Simulation summary

We ran r2SCAN on r2SCAN+rVV10 geometries on a Br atom (bonded to Ti, and to 3 Mo of the surface; one of 2 alike) of intact adsorbed TiBr4 on adsorbate-free Mo(110) (coverage 0.89 per nm²) (remark: partly dissociated, with a bond stretched by over 18%; at best metastable, as a reacted form is lower) and found that its atoms-in-molecules (AIM) charge on Br in the ground state is -0.60 e, its net Bader charge of the core-ionized bromine atom, core-hole charge included is -0.10 e and its screening electrons gained by the adsorbate with the core hole (Bader count, which overstates charge transfer) is 0.61.